Computed values

Co at the Σ9 (114)[1-10] symmetric tilt boundary in face-centred cubic Rh (Rh-site substitution, solute areal density 0.82 nm⁻²) was studied in PBEsol + Landauer transport (remark: the same calculation in r2SCAN missed its lab check on pure metals' clean boundaries; what a magnetic solute adds depends strongly on the functional; may not be converged), where its AR_↑ equals 0.872 fΩ m² and its RA of the spin-down channel alone equals 0.853 fΩ m².